BiRh₄Sn₃Sr₂ (space group No. 115), v_Sr⁰ center, relative to the pure elements, supercell of 30 atoms
functional: HSE
remark: doubtful: it includes the strain energy of another functional's geometry
formation enthalpy: 3.4 eV

Ni₉TiZr₂ (space group No. 123), v_Zr⁰ center, relative to the pure elements, supercell of 48 atoms
functional: PET-OMat-S (machine-learned potential)
formation enthalpy: 3.0 eV

AgCsKSb (space group No. 40), v_K⁰ center, 32-atom supercell
functional: r²SCAN
remark: doubtful
total magnetization of the cell: 1 μ_B

Y2FeGa6, (111) film, about 15 Å thick (on the ordered crystal's own axes), with Al for the outermost Ga
functional: HSE
mean density of states in a window of roughly ±0.2 eV centred on E_F: 0.218 states/eV per atom
spin polarization P close to the Fermi level: 4.46 %
largest local magnetic moment (spin contribution): 2.716 μ_B

Zr2In9 (space group P-3), neutral In vacancy (11-fold site), 33-atom cell, In-rich
functional: HSE
remark: doubtful: it includes the strain energy of another functional's geometry
formation enthalpy: 0.3 eV

Sr2CuO2ClI (space group I4mm), (100) surface, 7.9 Å film
functional: GGA-PBEsol
electron work function: 4.2 eV

Cd₂O₄Sn (space group No. 55), Au_Sn center, site fraction 1/4
functional: r²SCAN+rVV10
total magnetization of the cell: 0.938 μ_B
largest local magnetic moment (spin contribution): 0.370 μ_B

AlMoTi₂(110) surface (space group No. 123), 9.1 Å thick film
functional: HSEsol+SOC
electron work function: 4.8 eV

SSe₅Sn₂Zr (space group No. 8), 2D slab, 1 layer thick
functional: HSE12s
ionization potential (IP): 6.6 eV

Ga₂Mn₂Si(0001) surface (space group No. 164), 10.0 Å thick film
functional: r²SCAN+SOC
electron work function: 4.4 eV

ordered Zr₀.₅Ti₁.₅TaGe₂ (space group No. 38)
functional: GGA-PBEsol
average volume per atom: 16 Å³/atom

ordered Mg₀.₄Hg₀.₂Zn₀.₄Te(100) surface (space group No. 44), 8.9 Å thick film
functional: HISS
calculated lowest direct bandgap: 2.825 eV

Ca₅GaGe₂ (space group No. 140), Si_Ge center, site fraction 1/8
functional: HSE
mean density of states in a window of roughly ±0.4 eV centred on E_F: 0.489 states/eV per atom

Nb3Rh (space group Fm-3m), neutral Nb-on-Rh antisite, 32-atom cell, Nb-rich
functional: PET-MAD-S 1.6 (machine-learned potential)
formation enthalpy: -0.4 eV

Ga4Al4PAs7 (space group R3), Ge substituting for Al (site 2 of 2), 1 in 8
functional: LDA
remark: doubtful: it includes the strain energy of another functional's geometry
substitution energy E_sub: 1.3 eV

Ag₂Mg₂Sn₂Sr(101̄0) surface (space group No. 166), 6.8 Å thick film
functional: GGA-PBEsol
surface energy per unit area: 1.0 J/m^2

Mo₂Ti (space group No. 164)
functional: EAM (force field)
compression modulus: 177 GPa

Nb2RhAl3 (space group P63/mmc)
functional: PET-OMat-S (machine-learned potential)
compression modulus: 152 GPa

ordered Hf₄AuSi₀.₅Ge₀.₅C₂ (space group No. 44)
functional: r²SCAN
formation energy from the elements: -0.9 eV atom⁻¹

Rb2WBr6 (space group Fm-3m), (111) surface, 11.9 Å film
functional: GGA-PBEsol
surface energy per unit area: 0.1 J/m^2

AlTaTiW (space group No. 216), Zr_Ti center, site fraction 1/8
functional: r²SCAN+SOC
mean density of states in a window of roughly ±0.4 eV centred on E_F: 0.545 states/eV per atom

AlSnTi₂ (space group No. 123), Mo_Ti center, site fraction 1/16
functional: GGA-PBEsol
remark: doubtful
substitution energy E_sub: 1.0 eV

AlAu₆Ba₂Mg, (112̄0) slab, thickness: approx. 10 Å, indexing: ordered cell
functional: GAM
mean density of states in a window of roughly ±0.2 eV centred on E_F: 0.441 states/eV per atom

IrRh₂, (001) slab, ca. 11 Å thick
functional: GGA-PBEsol
unit-cell edge length a: 3.797 angstrom
b lattice parameter: 3.797 angstrom
average distance from each atom to its closest neighbor: 2.639 angstrom
thickness d from the bottommost to the topmost atom: 9.367 angstrom

HoIn3 (space group Pm-3m), (111) surface, 5.3 Å film
functional: r²SCAN
surface energy per unit area: 0.7 J/m^2

AlGeP(112̄0) surface (space group No. 156), 5.9 Å thick film
functional: r²SCAN
calculated band gap E_g: 0.0 eV

MoPt₂S₃Se₂Te (space group No. 1)
functional: r²SCAN+rVV10
formation energy from the elements: -0.4 eV atom⁻¹

AgCu₄Pt₂ (space group No. 160)
functional: HSE
calculated band gap E_g: 0.0 eV

CSi₈Sn (space group No. 8)
functional: GFN1-xTB (tight binding)
average volume per atom: 20 Å³/atom

Hg₂MgSSe₂(110) surface (space group No. 36), 12.6 Å thick film
functional: HSE12
remark: doubtful: it includes the strain energy of another functional's geometry
surface energy per unit area: 0.3 J/m^2

CuAlSSe (space group Cc), (010) surface, 15.3 Å film
functional: LDA
calculated band gap E_g: 1.5 eV

Cu₅Pt (space group No. 8)
functional: r²SCAN
mean density of states in a window of roughly ±0.4 eV centred on E_F: 0.362 states/eV per atom